Computed values

r2SCAN on HSE06 geometries predicts that a H interstitial defect neighboring a substitutional Cl impurity at the O site in monoclinic O2Zr (space group P2_1/c) (charge +1, spin 1/2, on the O site with 3 Zr at a mean 2.09 Å, about C1 symmetry, nucleus: Zr with 7 O at 2.05 to 2.29 Å, 3.17 Å from the atom with the most spin) (remark: hardly checked against measurements for such a metal; this charge is never the stable one; much of the isotropic part may be the PAW potential's error; the isotropic part is numerically unsure by about 3 MHz; the orbital term is left out, and may be large; the isotropic part lacks core polarization; in a test radical the isotropic part was over 25% off the all-electron value) has a ⁹¹Zr isotropic hyperfine coupling constant of 24.4 MHz.